crystal & space group & method & bulk modulus [GPa] \\
\hline
orthorhombic Pd3Y4Si & Pmm2, no. 25 & DFT-r2SCAN & 88 \\
ScNi9Sb2 & P4/mmm & DFT-r2SCAN & 180 \\
cubic HfCaF6 & - & DFT-r2SCAN & 62 \\
CoPd4Pt5 & P4/mmm & DFT-r2SCAN & 224 \\
NbPSe & Immm & DFT-r2SCAN & 134 \\
LaCoNiP2 & I-4m2 & DFT-r2SCAN & 120 \\
rhombohedral Al2W3V3 & R32, no. 155 & DFT-r2SCAN & 217 \\
ZrNbSnC & P-3m1 & DFT-r2SCAN & 145 \\